Computed values

| Formula | System | Method | Remark | Binding energy of occupied level 1 (counted from the highest, with levels of like energy grouped) [eV] | Binding energy of occupied level 2 (counted from the highest, with levels of like energy grouped) [eV] |
|---|---|---|---|---|---|
| gaseous TiH4 | name: titanium tetrahydride | G0W0@ωB97X-D3(BJ)//ωB97X-D3(BJ) | not checked against measurements | 11.4 | 12.4 |